DFT results

crystal  symmetry  case  method  substitution energy E_sub [eV]
ordered In0.8Ga0.2P0.4As0.6  C2  Hg replacing In (next to 3 As and 1 P), site fraction 1/12  MACE-MPA-0 (machine-learned potential)  0.77